DFT results

compound  symmetry  functional  net magnetization [Bohr magnetons per atom]
YRhH₄  Cmcm  r2SCAN  0.0
KNaTl  Cmcm  r2SCAN  0.0